Computed values

Within PBEsol, Pt₂MoSi₃ (Pmc2₁, orthorhombic) (uniaxial strain ∥ [001]: -1.5%) is found to have a d_max from Mo to its first coordination shell of 2.914 Å and an average lateral strain of 0.388 %. PbSr₃F₈ (Pm-3m, cubic) was studied in SevenNet-0 (machine-learned potential), where its vL (polycrystal) equals 4.471 km s⁻¹, its polycrystalline shear wave velocity equals 2.372 km s⁻¹ and its Debye temperature (elastic) equals 306.7 K. Within PBE, Pt₂GeSi (Pmc2₁, orthorhombic) is found to have a D(E) averaged from about 0.4 eV below to about 0.4 eV above EF of 0.249 states/eV per atom. Zn₂Pb₄SeTe₅ (Pm, monoclinic) (ε_biax = -1.6% in the (010) plane) was studied in PBE (remark: doubtful), where its harmonic average of the effective mass of holes over crystal directions equals 0.310 mₑ. Rb₄P₃Br₃ (Cm, monoclinic) was studied in PBE, where its first-shell ⟨d⟩ at the Rb site equals 3.537 Å. hexagonal diamond Si (P63/mmc) was studied in B3PW91, where its calculated min. direct gap equals 2.244 eV. Measurements on Si (Fd-3m) find a smallest direct gap of 3.4 eV (300 K). Within PET-OMAD-S (machine-learned potential), SnPb5Ge6 (P-4m2) is found to have a Hill shear modulus of 14.15 GPa, a Young's modulus (Voigt–Reuss–Hill average) of 38.14 GPa, a stiffness matrix element C11 of 63.15 GPa, a stiffness matrix element C12 of 26.63 GPa, a stiffness matrix element C13 of 35.67 GPa and a stiffness matrix element C33 of 53.26 GPa. Within PBE, TiNbCuRuAl4 (P-4m2) (+3% uniaxial strain along [100], other dimensions held) is found to have a D(E) averaged from about 0.4 eV below to about 0.4 eV above EF of 0.659 states/eV per atom, a total energy per atom referenced to zero strain of 7.488 meV atom⁻¹ and a uniaxial stress (+ tensile, − compressive) of 5.290 GPa. MnP-type platinum monosilicide (uniaxial strain ∥ [100]: +1.5%) was studied in WC, where its D(E) averaged from about 0.2 eV below to about 0.2 eV above EF equals 0.237 states/eV per atom. Within PBE+D3(BJ), InCu3O2 (R-3m) is found to have a D(E) averaged from about 0.2 eV below to about 0.2 eV above EF of 0.074 states/eV per atom. Within PBE, SnSi₅C₆ (Pm, monoclinic) is found to have a calculated energy gap of 0.93 eV. fluorite-type CoSi2 (Fm-3m) (+1.5% biaxial strain in the (001) plane) was studied in SevenNet-0 (machine-learned potential), where its total energy per atom referenced to zero strain equals 0.608 meV atom⁻¹ and its average in-plane stress (σxx + σyy)/2 (tensile > 0) equals 0.616 GPa. Within HSE06@PBE, Li₂HN (R3m, rhombohedral) is found to have a calculated energy gap of 3.97 eV. Mo₂TiHfSi₄ (Pm, monoclinic) was studied in LDA (remark: doubtful: it includes the strain energy of another functional's geometry), where its E_f equals -0.53 eV/atom. Within r2SCAN+rVV10, Sc3AlN4 (R-3m) is found to have a calculated min. direct gap of 1.890 eV. dhcp palladium (ε_biax = +2% in the (0001) plane) was studied in PET-OMat-S (machine-learned potential), where its total energy per atom referenced to zero strain equals 8.552 meV atom⁻¹ and its average in-plane stress (σxx + σyy)/2 (tensile > 0) equals 4.222 GPa. Sc₂O₂Te (I4/mmm, tetragonal) was studied in PW91 (remark: doubtful: it includes the strain energy of another functional's geometry), where its E_f equals -2.78 eV/atom. Within rev-vdW-DF2, CuMgO₂ (P4mm, tetragonal) (under an applied pressure of 8 GPa) (remark: doubtful) is found to have a D(E) averaged from about 0.4 eV below to about 0.4 eV above EF of 0.236 states/eV per atom. CdLiPO₄ (I-4, tetragonal) was studied in PBE, where its electron effective mass equals 0.57 mₑ. Within PET-OMat-S (machine-learned potential), Co₃RuGeSi₃ (R3, rhombohedral) is found to have a stiffness matrix element C44 of 95.75 GPa, a ν (Hill average) of 0.293, a vL (polycrystal) of 6.506 km s⁻¹, a polycrystalline shear wave velocity of 3.519 km s⁻¹ and a Debye temperature (elastic) of 512.4 K. Ru₂LaAs₂ (I4/mmm, tetragonal) was studied in PBE, where its E_f equals -0.76 eV/atom. CuCoGeSi (Pm, monoclinic) was studied in PBEsol, where its D(E) averaged from about 0.2 eV below to about 0.2 eV above EF equals 0.350 states/eV per atom. BiKTe₂ (R-3m, rhombohedral) (ε_biax = +0.8% in the (0001) plane) was studied in PBE, where its lattice strain Δd/d0 of the (0001) planes equals -0.679 %. Within mBJ, ZrMnO₃ (R-3, rhombohedral) is found to have a net spin moment of 0.00 μB per atom.